Relaxed structures from a DFT study of Co on Ga's site in GaSb (F-43m)

They can include metastable forms and reference structures, such as a clean host or a free molecule. Learned potentials proposed many of the starting structures, and made any amorphous part.

A periodic cell (CoGa127Sb128, charge -1, net moment 3 μB), relaxed in HSE06:
256
Lattice="-12.2812 12.2812 12.2812 12.2812 -12.2812 12.2812 12.2812 12.2812 -12.2812" pbc="T T T"
Sb 10.745 10.745 -10.746
Ga 12.278 9.208 -6.142
Ga 9.208 12.28 -6.142
Ga 6.142 15.355 -6.141
Sb 4.606 4.608 -4.603
Sb 7.674 7.672 -4.608
Sb 13.814 7.674 -4.607
Sb 4.605 10.745 -4.605
Sb 10.743 10.745 -4.608
Sb 7.675 13.817 -4.605
Sb 4.605 16.89 -4.607
Ga 6.136 6.141 -3.069
Ga 12.276 6.137 -3.074
Ga 18.417 6.14 -3.071
Ga 3.067 9.213 -3.068
Ga 9.208 9.208 -3.073
Ga 15.348 9.208 -3.068
Ga 6.14 12.281 -3.07
Ga 12.279 12.277 -3.071
Ga 3.072 15.354 -3.073
Sb 16.886 1.536 -1.535
Sb 1.533 4.607 -1.534
Sb 7.675 4.603 -1.539
Sb 13.814 4.604 -1.537
Sb 4.604 7.678 -1.533
Sb 10.744 7.674 -1.536
Sb 1.531 10.746 -1.533
Sb 7.676 10.746 -1.535
Sb 4.604 13.816 -1.535
Sb 1.536 16.888 -1.536
Ga 3.071 0.002 -0.004
Ga 15.352 -0.001 0.002
Ga 21.49 0.001 0.002
Ga -0.003 3.073 0.002
Ga 6.138 3.069 -0.004
Ga 12.278 3.068 -0.003
Ga 18.419 3.074 0.001
Ga 3.067 6.143 0.002
Ga 9.208 6.138 -0.003
Ga 15.348 6.143 -0.003
Ga -0.011 9.219 0.009
Ga 6.139 9.212 0.002
Ga 12.283 9.208 -0.002
Ga 3.066 12.283 0.001
Ga 9.214 12.279 0.001
Ga 6.141 15.35 0.002
Ga 3.072 18.424 -0.003
Ga 0.002 21.494 -0.003
Sb 4.606 -1.534 1.533
Sb 10.745 -1.535 1.534
Sb 16.887 -1.537 1.536
Sb 1.535 1.535 1.535
Sb 7.674 1.534 1.533
Sb 13.816 1.536 1.535
Sb 19.955 1.537 1.536
Sb -1.538 4.609 1.536
Sb 4.605 4.605 1.535
Sb 10.743 4.603 1.534
Sb 16.887 4.611 1.536
Sb 1.531 7.678 1.536
Sb 7.676 7.676 1.535
Sb 13.813 7.673 1.537
Sb 4.603 10.747 1.536
Sb 10.751 10.747 1.536
Sb 1.529 13.815 1.536
Sb 7.677 13.815 1.536
Sb -1.533 16.889 1.537
Sb 4.604 16.887 1.535
Sb 1.537 19.959 1.534
Ga 3.071 -3.069 3.07
Ga 9.209 -3.069 3.071
Ga 15.352 -3.074 3.073
Ga -0.001 0 3.07
Ga 6.14 0 3.071
Ga 12.28 0 3.07
Ga 18.421 0 3.07
Ga -3.072 3.074 3.073
Ga 3.071 3.069 3.072
Ga 9.209 3.068 3.07
Ga 15.352 3.074 3.068
Ga 0 6.14 3.075
Ga 6.14 6.14 3.071
Ga 12.279 6.14 3.067
Ga -3.085 9.225 3.102
Ga 3.066 9.212 3.073
Ga 9.214 9.212 3.068
Ga -0.015 12.281 3.071
Ga 6.14 12.281 3.071
Ga 3.066 15.35 3.068
Ga 0 18.423 3.066
Sb 4.604 -4.605 4.606
Sb 10.743 -4.603 4.606
Sb 1.535 -1.535 4.606
Sb 7.674 -1.534 4.608
Sb 13.816 -1.536 4.606
Sb 19.955 -1.537 4.604
Sb -1.536 1.536 4.606
Sb 4.606 1.534 4.608
Sb 10.745 1.535 4.606
Sb 16.887 1.537 4.605
Sb 1.537 4.603 4.607
Sb 7.675 4.605 4.606
Sb 13.818 4.609 4.605
Sb -1.533 7.673 4.604
Sb 4.604 7.676 4.606
Sb 10.749 7.678 4.605
Sb 1.529 10.747 4.605
Sb 7.677 10.747 4.605
Sb -1.552 13.814 4.603
Sb 4.603 13.815 4.605
Sb 1.531 16.884 4.605
Sb -1.538 19.953 4.605
Ga 9.208 -6.138 6.144
Ga 15.348 -6.143 6.143
Ga 6.138 -3.069 6.145
Ga 12.278 -3.068 6.144
Ga 18.419 -3.074 6.14
Ga 3.071 -0.002 6.145
Ga 9.209 0.002 6.145
Ga 15.352 0.001 6.139
Ga 0.002 3.068 6.144
Ga 6.142 3.069 6.145
Ga 12.283 3.073 6.139
Ga -3.069 6.143 6.143
Ga 3.072 6.138 6.144
Ga 9.213 6.143 6.139
Ga 15.359 6.151 6.132
Ga -6.11 9.225 6.126
Ga -0.003 9.208 6.143
Ga 6.141 9.213 6.139
Ga 12.291 9.22 6.132
Ga -3.085 12.249 6.126
Ga 3.066 12.279 6.14
Ga 9.214 12.283 6.14
Ga -0.011 15.343 6.132
Ga 6.139 15.35 6.139
Ga -3.08 18.411 6.132
Ga 3.066 18.419 6.139
Sb 10.744 -7.674 7.677
Sb 7.675 -4.603 7.679
Sb 13.814 -4.604 7.677
Sb 4.606 -1.534 7.682
Sb 10.743 -1.535 7.679
Sb 1.537 1.535 7.68
Sb 7.674 1.534 7.682
Sb 13.818 1.536 7.674
Sb -1.534 4.604 7.677
Sb 4.606 4.603 7.68
Sb 10.747 4.607 7.675
Sb -4.608 7.673 7.678
Sb 1.536 7.674 7.677
Sb 7.676 7.678 7.674
Sb 13.819 7.679 7.672
Sb -1.533 10.748 7.678
Sb 4.604 10.746 7.676
Sb 10.749 10.747 7.674
Sb -4.608 13.814 7.659
Sb 1.531 13.816 7.674
Sb 7.676 13.817 7.676
Sb -1.539 16.883 7.672
Sb 4.604 16.884 7.673
Ga 9.208 -9.208 9.214
Ga 15.348 -9.208 9.209
Ga 12.277 -6.137 9.215
Ga 9.202 -3.062 9.221
Ga 6.14 0 9.226
Ga 12.282 0.004 9.21
Ga -3.068 3.068 9.213
Ga 3.078 3.062 9.222
Ga 9.213 3.073 9.214
Ga -6.137 6.14 9.212
Ga 0.003 6.137 9.215
Ga 6.144 6.141 9.21
Ga 12.284 6.145 9.207
Ga -3.068 9.208 9.208
Ga 3.072 9.208 9.214
Ga 9.213 9.213 9.209
Ga -6.141 12.281 9.196
Ga 0 12.277 9.212
Ga 6.14 12.281 9.211
Ga -3.08 15.343 9.2
Ga 3.067 15.35 9.208
Sb 10.743 -10.745 10.749
Sb 7.674 -7.672 10.748
Sb 4.606 -4.608 10.744
Sb 10.742 -4.602 10.75
Sb 1.532 -1.534 10.744
Sb -1.532 1.535 10.748
Sb 10.748 1.533 10.744
Sb -4.605 4.603 10.749
Sb 1.538 4.602 10.75
Sb 7.674 4.608 10.744
Sb -7.676 7.678 10.743
Sb -1.534 7.674 10.747
Sb 4.606 7.672 10.748
Sb 10.747 7.677 10.745
Sb -10.745 10.747 10.743
Sb -4.607 10.747 10.74
Sb 1.537 10.745 10.749
Sb 7.675 10.746 10.746
Sb -7.675 13.815 10.74
Sb -1.538 13.816 10.742
Sb 7.673 -1.533 10.763
Sb 4.607 1.533 10.763
Ga 9.202 -6.13 12.29
Ga 6.108 -3.056 12.296
Ga 3.084 -0.032 12.296
Ga 9.196 0.031 12.296
Ga 0.01 3.062 12.29
Ga 6.172 3.055 12.296
Ga 12.278 3.073 12.279
Ga -3.068 6.138 12.283
Ga 3.078 6.13 12.29
Ga 9.213 6.138 12.279
Ga -6.139 9.212 12.277
Ga 0.002 9.208 12.283
Ga 6.142 9.207 12.282
Ga -3.072 12.279 12.277
Sb 7.673 -4.589 13.819
Sb 4.633 -1.507 13.845
Sb 10.729 -1.533 13.819
Sb 1.551 1.533 13.819
Sb 7.647 1.506 13.845
Sb -1.532 4.603 13.817
Sb 4.607 4.589 13.819
Sb -4.606 7.676 13.816
Sb 1.537 7.672 13.817
Sb 7.674 7.67 13.817
Ga 3.084 -3.056 15.32
Ga 9.196 3.055 15.32
Ga 9.209 9.207 15.349
Ga 6.14 -6.126 15.352
Ga 0.014 0 15.352
Co 6.14 0 15.352
Ga -3.067 3.069 15.354
Ga 3.084 3.056 15.383
Ga -6.141 6.141 15.352
Ga -0.001 6.141 15.355
Ga 6.14 6.126 15.351
Sb 7.674 -7.67 16.886
Sb 4.607 -4.589 16.885
Sb 1.551 -1.533 16.885
Sb 7.646 -1.507 16.858
Sb -1.53 1.534 16.886
Sb 4.633 1.506 16.858
Sb -4.605 4.605 16.887
Sb 1.532 4.608 16.885
Sb 7.673 4.589 16.884
Sb 4.606 7.67 16.886
Ga 3.084 0.032 18.407
Ga 0.002 3.073 18.424
Ga 6.108 3.055 18.407
Sb 4.607 -1.533 19.94
Sb 1.532 1.534 19.959
Ga 3.078 -3.062 21.482
Ga -0.002 0.004 21.493

A periodic cell (CoGa127Sb128, charge -1, net moment 3 μB), relaxed in DD-r2SCAN (6.5% exact exchange):
256
Lattice="-12.2438 12.2438 12.2438 12.2438 -12.2438 12.2438 12.2438 12.2438 -12.2438" pbc="T T T"
Sb 10.713 10.713 -10.713
Sb 7.651 10.712 -7.653
Ga 12.241 9.18 -6.123
Ga 9.181 12.244 -6.123
Ga 6.123 15.309 -6.122
Sb 7.652 7.649 -4.594
Sb 13.772 7.652 -4.592
Sb 4.591 10.713 -4.591
Sb 10.711 10.713 -4.593
Sb 7.652 13.776 -4.591
Sb 4.591 16.839 -4.593
Ga 6.118 6.121 -3.062
Ga 12.239 6.118 -3.065
Ga 18.361 6.123 -3.06
Ga 3.058 9.184 -3.059
Ga 9.18 9.18 -3.063
Ga 15.302 9.181 -3.057
Ga 6.121 12.244 -3.061
Ga 12.244 12.24 -3.06
Ga 3.062 15.308 -3.063
Sb 16.834 1.532 -1.531
Sb 1.53 4.592 -1.53
Sb 7.652 4.589 -1.535
Sb 13.772 4.591 -1.532
Sb 4.591 7.653 -1.529
Sb 10.712 7.651 -1.532
Sb 1.527 10.713 -1.528
Sb 7.653 10.713 -1.53
Sb 4.59 13.775 -1.53
Sb 1.53 16.836 -1.531
Ga 3.061 0.002 -0.004
Ga 15.305 -0.001 0.001
Ga 21.425 0.002 0.001
Ga -0.002 3.064 0.002
Ga 6.12 3.06 -0.004
Ga 12.241 3.059 -0.003
Ga 18.363 3.065 0.001
Ga 3.058 6.124 0.002
Ga 9.181 6.12 -0.003
Ga 15.302 6.125 -0.002
Ga -0.011 9.191 0.009
Ga 6.121 9.184 0.001
Ga 12.246 9.181 -0.002
Ga 3.057 12.245 0.001
Ga 9.186 12.242 0.001
Ga 6.122 15.304 0.002
Ga 3.062 18.368 -0.003
Ga 0.002 21.429 -0.003
Sb 4.592 -1.529 1.529
Sb 10.713 -1.531 1.53
Sb 16.836 -1.532 1.531
Sb 1.53 1.531 1.53
Sb 7.651 1.53 1.529
Sb 13.774 1.531 1.53
Sb 19.895 1.533 1.531
Sb -1.533 4.595 1.531
Sb 4.591 4.591 1.53
Sb 10.711 4.59 1.53
Sb 16.835 4.597 1.532
Sb 1.527 7.654 1.531
Sb 7.653 7.652 1.53
Sb 13.774 7.653 1.533
Sb 4.589 10.714 1.532
Sb 10.719 10.715 1.532
Sb 1.524 13.773 1.532
Sb 7.654 13.774 1.532
Sb -1.532 16.834 1.533
Sb 4.59 16.835 1.531
Sb 1.531 19.898 1.53
Ga 3.061 -3.059 3.06
Ga 9.181 -3.06 3.062
Ga 15.306 -3.065 3.063
Ga 0 0.001 3.061
Ga 6.122 0 3.061
Ga 12.244 0 3.061
Ga 18.365 0.001 3.061
Ga -3.063 3.065 3.063
Ga 3.062 3.06 3.062
Ga 9.182 3.06 3.06
Ga 15.305 3.065 3.059
Ga -0.001 6.123 3.065
Ga 6.122 6.122 3.061
Ga 12.244 6.123 3.057
Ga -3.081 9.202 3.092
Ga 3.057 9.183 3.063
Ga 9.186 9.184 3.059
Ga -0.015 12.243 3.061
Ga 6.122 12.244 3.061
Ga 3.056 15.304 3.059
Ga -0.002 18.365 3.057
Sb 4.59 -4.591 4.593
Sb 10.712 -4.59 4.592
Sb 1.53 -1.53 4.593
Sb 7.651 -1.53 4.594
Sb 13.774 -1.531 4.592
Sb -1.531 1.532 4.592
Sb 4.592 1.53 4.594
Sb 10.713 1.53 4.593
Sb 16.835 1.533 4.591
Sb 1.532 4.59 4.593
Sb 7.653 4.591 4.593
Sb 13.775 4.595 4.591
Sb -1.532 7.653 4.589
Sb 4.591 7.652 4.592
Sb 10.717 7.654 4.591
Sb 1.524 10.714 4.59
Sb 7.654 10.714 4.591
Sb -1.548 13.771 4.589
Sb 4.589 13.773 4.591
Sb 1.526 16.833 4.591
Sb -1.533 19.893 4.591
Ga 9.181 -6.12 6.125
Ga 15.303 -6.125 6.123
Ga 6.119 -3.06 6.126
Ga 12.242 -3.059 6.125
Ga 18.363 -3.065 6.121
Ga 3.061 -0.002 6.126
Ga 9.182 0.002 6.126
Ga 15.306 0.001 6.121
Ga 0.002 3.06 6.125
Ga 6.124 3.06 6.127
Ga 12.245 3.064 6.121
Ga -3.06 6.125 6.124
Ga 3.063 6.12 6.126
Ga 9.186 6.124 6.121
Ga 15.312 6.133 6.114
Ga -6.091 9.202 6.102
Ga -0.004 9.181 6.124
Ga 6.123 9.184 6.121
Ga 12.254 9.192 6.113
Ga -3.081 12.211 6.102
Ga 3.057 12.241 6.121
Ga 9.187 12.246 6.121
Ga -0.011 15.296 6.113
Ga 6.12 15.304 6.121
Ga -3.07 18.355 6.113
Ga 3.057 18.364 6.12
Sb 13.777 7.656 7.649
Sb -4.594 13.772 7.635
Sb -1.535 16.832 7.649
Sb 10.713 -7.651 7.653
Sb 7.652 -4.589 7.656
Sb 13.774 -4.591 7.653
Sb 4.592 -1.529 7.659
Sb 10.711 -1.531 7.656
Sb 1.532 1.531 7.657
Sb 7.651 1.529 7.659
Sb 13.775 1.531 7.652
Sb -1.53 4.591 7.654
Sb 4.592 4.589 7.657
Sb 10.714 4.592 7.653
Sb -4.595 7.653 7.652
Sb 1.531 7.651 7.654
Sb 7.653 7.654 7.652
Sb -1.532 10.715 7.651
Sb 4.59 10.713 7.652
Sb 10.717 10.714 7.65
Sb 1.526 13.774 7.65
Sb 7.653 13.775 7.652
Sb -7.65 16.834 7.651
Sb 4.59 16.834 7.651
Ga 9.181 -9.179 9.185
Ga 15.303 -9.181 9.179
Ga 12.24 -6.118 9.186
Ga 9.174 -3.053 9.194
Ga 6.122 0 9.198
Ga 12.243 0.004 9.184
Ga -3.059 3.06 9.186
Ga 3.069 3.052 9.194
Ga 9.185 3.062 9.187
Ga -6.119 6.123 9.182
Ga 0.003 6.118 9.187
Ga 6.126 6.121 9.184
Ga 12.247 6.126 9.18
Ga -3.06 9.181 9.18
Ga 3.063 9.18 9.185
Ga 9.186 9.185 9.181
Ga -6.122 12.244 9.168
Ga -0.001 12.239 9.182
Ga 6.122 12.244 9.183
Ga -3.07 15.296 9.172
Ga 3.057 15.303 9.18
Sb 10.712 -10.712 10.715
Sb 7.652 -7.648 10.715
Sb 4.593 -4.591 10.714
Sb 10.71 -4.589 10.717
Sb 1.531 -1.528 10.714
Sb 7.65 -1.529 10.731
Sb -1.527 1.531 10.716
Sb 4.593 1.528 10.731
Sb 10.712 1.527 10.715
Sb -4.592 4.591 10.715
Sb 1.534 4.588 10.717
Sb 7.65 4.59 10.715
Sb 4.592 7.649 10.716
Sb -7.653 7.655 10.71
Sb -1.53 7.652 10.714
Sb 10.714 7.653 10.713
Sb -10.712 10.714 10.71
Sb -4.593 10.714 10.707
Sb 1.531 10.713 10.715
Sb 7.652 10.713 10.714
Sb -7.651 13.773 10.707
Sb -1.533 13.773 10.709
Ga 12.24 3.062 12.243
Ga -3.059 6.12 12.246
Ga 9.184 6.119 12.242
Ga -6.121 9.184 12.24
Ga 0.002 9.18 12.246
Ga 6.124 9.179 12.245
Ga -3.062 12.242 12.24
Ga 9.174 -6.111 12.252
Ga 6.09 -3.042 12.263
Ga 3.08 -0.032 12.264
Ga 9.163 0.031 12.264
Ga 6.153 3.041 12.264
Ga 0.01 3.053 12.253
Ga 3.07 6.111 12.253
Sb 7.649 -4.575 13.776
Sb 4.635 -1.487 13.818
Sb 10.696 -1.529 13.777
Sb 1.547 1.528 13.776
Sb 7.608 1.486 13.818
Sb -1.527 4.59 13.775
Sb 4.594 4.574 13.776
Sb 1.532 7.649 13.775
Sb 7.651 7.647 13.776
Sb -4.592 7.653 13.774
Ga 6.121 -6.107 15.305
Ga 3.08 -3.041 15.273
Ga 0.015 0 15.305
Co 6.122 -0.001 15.305
Ga 3.081 3.041 15.336
Ga 9.163 3.041 15.273
Ga -3.058 3.06 15.307
Ga -6.123 6.122 15.305
Ga 0.001 6.121 15.309
Ga 6.122 6.107 15.305
Ga 9.181 9.18 15.303
Sb 7.65 -7.646 16.834
Sb 4.593 -4.575 16.833
Sb 1.547 -1.528 16.833
Sb 7.608 -1.488 16.791
Sb -1.525 1.53 16.834
Sb 4.635 1.486 16.791
Sb -4.591 4.592 16.836
Sb 1.532 4.59 16.833
Sb 7.65 4.574 16.833
Sb 4.593 7.647 16.834
Ga 3.08 0.031 18.346
Ga 6.09 3.041 18.346
Ga 0.003 3.063 18.367
Sb 4.593 -1.528 19.879
Sb 1.531 1.528 19.895
Ga 3.069 -3.052 21.416
Ga 0.001 0.005 21.426

A periodic cell (CoGa127Sb128, charge -1, net moment 3 μB), relaxed in r2SCAN:
256
Lattice="-12.2643 12.2643 12.2643 12.2643 -12.2643 12.2643 12.2643 12.2643 -12.2643" pbc="T T T"
Sb 10.731 10.732 -10.731
Sb 7.664 10.73 -7.666
Ga 12.262 9.196 -6.133
Ga 9.197 12.265 -6.132
Ga 6.133 15.335 -6.133
Sb 16.862 4.599 -4.6
Sb 7.665 7.662 -4.602
Sb 13.796 7.665 -4.599
Sb 4.599 10.731 -4.599
Sb 10.73 10.732 -4.599
Sb 7.664 13.799 -4.599
Ga 6.128 6.129 -3.069
Ga 12.259 6.128 -3.07
Ga 18.392 6.134 -3.064
Ga 3.063 9.199 -3.064
Ga 9.196 9.196 -3.068
Ga 15.328 9.197 -3.062
Ga 6.132 12.265 -3.066
Ga 3.067 15.334 -3.067
Sb 16.863 1.534 -1.533
Sb 1.533 4.599 -1.534
Sb 7.665 4.596 -1.537
Sb 13.796 4.599 -1.534
Sb 4.599 7.665 -1.533
Sb 10.731 7.665 -1.534
Sb 1.529 10.731 -1.531
Sb 7.665 10.731 -1.533
Sb 4.597 13.798 -1.532
Sb 1.532 16.864 -1.533
Ga 3.067 0.003 -0.004
Ga 15.331 -0.001 0
Ga 21.462 0.002 0.001
Ga -0.002 3.07 0.001
Ga 6.13 3.065 -0.004
Ga 12.262 3.064 -0.004
Ga 18.394 3.071 0.001
Ga 3.063 6.133 0.001
Ga 9.196 6.13 -0.003
Ga 15.328 6.136 -0.002
Ga -0.011 9.206 0.009
Ga 6.131 9.199 0.001
Ga 12.267 9.197 -0.001
Ga 3.062 12.266 0.001
Ga 9.202 12.263 0.001
Ga 6.132 15.33 0.001
Ga 3.066 18.399 -0.002
Ga 0.001 21.465 -0.003
Sb 4.599 -1.532 1.532
Sb 10.731 -1.533 1.533
Sb 16.864 -1.534 1.534
Sb 1.533 1.534 1.533
Sb 7.664 1.532 1.531
Sb 13.797 1.534 1.533
Sb 19.928 1.536 1.533
Sb -1.535 4.603 1.533
Sb 4.599 4.599 1.532
Sb 10.73 4.598 1.532
Sb 16.864 4.605 1.534
Sb 1.53 7.666 1.533
Sb 7.666 7.665 1.533
Sb 13.8 7.669 1.535
Sb 4.597 10.731 1.534
Sb 10.737 10.733 1.535
Sb 1.526 13.795 1.535
Sb 7.667 13.797 1.534
Sb -1.537 16.86 1.536
Sb 4.597 16.864 1.534
Sb 1.532 19.931 1.533
Ga 3.066 -3.065 3.066
Ga 9.197 -3.065 3.067
Ga 15.331 -3.07 3.068
Ga 0 0.001 3.067
Ga 6.132 0 3.067
Ga 12.264 0 3.066
Ga 18.396 0.001 3.066
Ga -3.068 3.071 3.068
Ga 3.067 3.065 3.068
Ga 9.197 3.065 3.066
Ga 15.331 3.07 3.064
Ga -0.002 6.134 3.07
Ga 6.132 6.132 3.066
Ga 12.266 6.134 3.062
Ga -3.091 9.221 3.098
Ga 3.062 9.198 3.068
Ga 9.202 9.199 3.064
Ga -0.017 12.263 3.066
Ga 6.132 12.264 3.066
Ga 3.061 15.329 3.064
Ga -0.003 18.394 3.062
Sb 4.598 -4.598 4.601
Sb 10.731 -4.599 4.6
Sb 1.532 -1.532 4.601
Sb 7.664 -1.532 4.602
Sb 13.797 -1.534 4.599
Sb -1.534 1.535 4.6
Sb 4.6 1.533 4.602
Sb 10.731 1.533 4.601
Sb 16.863 1.536 4.599
Sb 1.534 4.599 4.6
Sb 7.666 4.599 4.601
Sb 13.799 4.603 4.599
Sb -1.537 7.668 4.597
Sb 4.599 7.665 4.6
Sb 10.735 7.667 4.599
Sb 1.527 10.732 4.598
Sb 7.667 10.732 4.599
Sb -1.552 13.794 4.597
Sb 4.596 13.797 4.599
Sb 1.528 16.861 4.599
Sb -1.536 19.926 4.599
Ga 9.197 -6.13 6.135
Ga 6.13 -3.065 6.137
Ga 12.263 -3.065 6.135
Ga 18.394 -3.07 6.131
Ga 3.067 -0.001 6.137
Ga 9.197 0.002 6.137
Ga 15.331 0.001 6.132
Ga 0.001 3.065 6.136
Ga 6.134 3.065 6.137
Ga 12.266 3.069 6.131
Ga -3.066 6.136 6.134
Ga 3.068 6.13 6.136
Ga 9.201 6.134 6.131
Ga 15.338 6.143 6.124
Ga -6.101 9.222 6.108
Ga -0.004 9.196 6.134
Ga 6.133 9.199 6.132
Ga 12.275 9.207 6.123
Ga -3.091 12.231 6.108
Ga 3.062 12.262 6.131
Ga 9.202 12.267 6.131
Ga -0.012 15.321 6.123
Ga 6.131 15.33 6.131
Ga -3.076 18.385 6.123
Ga 3.062 18.395 6.131
Sb -4.602 13.794 7.646
Sb 10.732 -7.665 7.665
Sb 7.665 -4.597 7.669
Sb 13.797 -4.6 7.665
Sb 4.6 -1.531 7.672
Sb 10.729 -1.533 7.67
Sb 1.535 1.534 7.67
Sb 7.664 1.531 7.672
Sb 13.797 1.534 7.665
Sb -1.533 4.6 7.667
Sb 4.599 4.597 7.67
Sb 10.732 4.6 7.666
Sb 16.862 4.603 7.664
Sb -4.603 7.669 7.662
Sb 1.533 7.664 7.666
Sb 7.666 7.666 7.665
Sb 13.8 7.669 7.662
Sb -1.537 10.733 7.662
Sb 4.598 10.731 7.665
Sb 10.735 10.732 7.663
Sb 1.528 13.797 7.663
Sb 7.666 13.798 7.665
Sb -7.662 16.86 7.661
Sb -1.537 16.86 7.661
Ga 9.197 -9.195 9.2
Ga 12.261 -6.129 9.202
Ga 9.189 -3.058 9.209
Ga 0.002 -0.003 9.201
Ga 6.132 0 9.215
Ga 12.262 0.004 9.201
Ga -3.064 3.065 9.201
Ga 3.075 3.058 9.21
Ga 9.2 3.067 9.203
Ga -6.129 6.135 9.196
Ga 0.003 6.129 9.203
Ga 6.137 6.13 9.201
Ga 12.268 6.136 9.195
Ga -3.066 9.197 9.194
Ga 3.068 9.195 9.2
Ga 9.201 9.2 9.197
Ga -6.133 12.264 9.182
Ga -0.003 12.26 9.195
Ga 6.132 12.265 9.198
Ga -3.075 15.321 9.187
Ga 3.062 15.329 9.196
Sb 10.731 -10.73 10.731
Sb 7.665 -7.661 10.733
Sb 4.601 -4.596 10.734
Sb 10.728 -4.596 10.734
Sb 1.536 -1.53 10.735
Sb 7.663 -1.532 10.75
Sb -1.53 1.534 10.734
Sb 4.601 1.531 10.75
Sb 10.728 1.529 10.736
Sb -4.6 4.599 10.733
Sb 1.536 4.596 10.735
Sb 7.663 4.595 10.736
Sb -7.666 7.668 10.728
Sb -1.533 7.665 10.732
Sb 4.6 7.662 10.734
Sb 10.732 7.665 10.731
Sb -10.73 10.732 10.728
Sb -4.602 10.733 10.725
Sb 1.533 10.731 10.732
Sb 7.665 10.731 10.731
Sb -7.664 13.796 10.725
Sb -1.536 13.797 10.727
Ga 9.189 -6.121 12.273
Ga 6.099 -3.043 12.288
Ga 3.09 -0.032 12.288
Ga 9.174 0.031 12.289
Ga 6.164 3.041 12.289
Ga 0.011 3.058 12.274
Ga 12.26 3.067 12.264
Ga -3.064 6.131 12.266
Ga 3.075 6.122 12.274
Ga 9.199 6.128 12.264
Ga -6.131 9.2 12.261
Ga 0.001 9.195 12.266
Ga 6.134 9.195 12.265
Ga -3.068 12.262 12.26
Sb 7.662 -4.582 13.799
Sb 10.713 -1.532 13.8
Sb 1.551 1.531 13.799
Sb -1.53 4.598 13.798
Sb 4.601 4.581 13.8
Sb -4.6 7.666 13.797
Sb 1.535 7.662 13.798
Sb 7.664 7.66 13.799
Sb 4.656 -1.476 13.855
Sb 7.607 1.475 13.855
Ga 6.131 -6.116 15.33
Ga 3.089 -3.042 15.298
Ga 0.016 0 15.33
Co 6.132 -0.001 15.33
Ga 9.174 3.041 15.298
Ga -3.063 3.066 15.333
Ga -6.133 6.133 15.331
Ga 0.002 6.13 15.335
Ga 6.132 6.116 15.33
Ga 9.197 9.195 15.329
Ga 3.09 3.042 15.362
Sb 7.607 -1.477 16.805
Sb 4.657 1.475 16.805
Sb 7.663 -7.659 16.862
Sb 4.6 -4.581 16.861
Sb 1.551 -1.531 16.861
Sb -1.527 1.532 16.861
Sb -4.599 4.6 16.864
Sb 1.537 4.596 16.86
Sb 7.663 4.581 16.861
Sb 4.601 7.659 16.862
Ga 3.09 0.032 18.372
Ga 6.1 3.041 18.372
Ga 0.004 3.068 18.397
Ga 3.065 6.128 18.397
Sb 4.6 -1.531 19.911
Sb 1.536 1.53 19.925
Ga 3.074 -3.057 21.452
Ga 0.002 0.005 21.46
Ga 3.065 3.067 21.458
